Crystal; Space group; Theory; Theoretical direct band gap [eV]
PtO2; P63mc; r²SCAN+rVV10; 2.214